Calculated properties

Calculations on tetragonal PtCo$_2$RuAl$_4$ [I4/mmm] with PET-OMat-S (machine-learned potential) yield a G$_{Hill}$ of 88.89 GPa, a polycrystalline Young's modulus (Hill) of 229.7 GPa, a highest Γ-point phonon frequency of the simulation cell of 407.8 1/cm, a Poisson's ratio (Voigt–Reuss–Hill average) of 0.292, an aggregate compressional wave velocity V$_P$ of 5.993 km/s and a transverse acoustic velocity v$_T$ in polycrystalline form of 3.250 km/s.

With PET-OMat-S (machine-learned potential), we obtain for monoclinic InAl$_2$GaP$_3$As [Pm] a G$_{Hill}$ of 40.04 GPa, a polycrystalline Young's modulus (Hill) of 101.0 GPa, an InGa$_3$P$_3$As–InAl$_3$P$_3$As mixing energy (Pm endmembers as reference) of -3.127 meV/atom, a Poisson's ratio (Voigt–Reuss–Hill average) of 0.261, a Vickers hardness H$_V$ from an empirical formula of 6.046 GPa and an aggregate compressional wave velocity V$_P$ of 5.786 km/s.

Calculations on ZrTi3Pd12 [P-3m1] with SevenNet-l3i5 (machine-learned potential) yield a G$_{Hill}$ of 50.90 GPa, a polycrystalline Young's modulus (Hill) of 139.3 GPa, a highest Γ-point phonon frequency of the simulation cell of 236.3 1/cm, a TiPd$_3$–ZrPd$_3$ mixing energy (P63/mmc endmembers as reference) of 8.720 meV/atom, a Poisson's ratio (Voigt–Reuss–Hill average) of 0.368 and an aggregate compressional wave velocity V$_P$ of 4.913 km/s.

Calculations on rhombohedral In$_6$GaP$_3$As$_4$ [R3m] with PBEsol yield a G$_{Hill}$ of 29.96 GPa, a polycrystalline Young's modulus (Hill) of 77.31 GPa, an elastic tensor component C$_{11}$ of 106.8 GPa, an elastic tensor component C$_{12}$ of 41.50 GPa and an elastic tensor component C$_{13}$ of 34.82 GPa.

With r²SCAN, we obtain for Y2FeAl4Ga2 [I4/mmm] (remark: doubtful) a G$_{Hill}$ of 28.53 GPa, a polycrystalline Young's modulus (Hill) of 77.12 GPa, a highest Γ-point phonon frequency of the simulation cell of 353.6 1/cm, an orbital magnetic moment μ$_L$ of the most magnetic species of 0.052 μB, an Y$_2$FeGa$_6$–Y$_2$FeAl$_6$ mixing energy (Fm-3m endmembers as reference) of 0.544 meV/atom and a Poisson's ratio (Voigt–Reuss–Hill average) of 0.352.

With PET-MAD-S 1.6 (machine-learned potential), we obtain for monoclinic Mg$_2$Ga$_2$Al$_3$ [C2/m] a G$_{Hill}$ of 28.54 GPa, a polycrystalline Young's modulus (Hill) of 74.31 GPa, a Poisson's ratio (Voigt–Reuss–Hill average) of 0.302, an aggregate compressional wave velocity V$_P$ of 5.367 km/s, a transverse acoustic velocity v$_T$ in polycrystalline form of 2.859 km/s and a Debye temperature (elastic) of 361.0 K.

Calculations on monoclinic La$_2$Sc$_2$N$_2$O$_3$ [Cm] with MACE-MPA-0+D3(BJ) (machine-learned potential) yield a G$_{Hill}$ of 43.42 GPa, a polycrystalline Young's modulus (Hill) of 114.8 GPa, a highest Γ-point phonon frequency of the simulation cell of 639.8 1/cm, a La$_4$N$_2$O$_3$–Sc$_4$N$_2$O$_3$ mixing energy (C2/m endmembers as reference) of 92.50 meV/atom, a Poisson's ratio (Voigt–Reuss–Hill average) of 0.322 and an aggregate compressional wave velocity V$_P$ of 5.580 km/s.

With PET-OMat-S (machine-learned potential), we obtain for In2Ga2Al2P3Sb2As [P1] a G$_{Hill}$ of 29.40 GPa, a polycrystalline Young's modulus (Hill) of 74.62 GPa, a highest Γ-point phonon frequency of the simulation cell of 344.6 1/cm, an In$_4$Al$_2$P$_3$Sb$_2$As–Ga$_4$Al$_2$P$_3$Sb$_2$As mixing energy (R3 endmembers as reference) of 25.43 meV/atom, a Poisson's ratio (Voigt–Reuss–Hill average) of 0.269 and a Vickers hardness H$_V$ from an empirical formula of 4.439 GPa.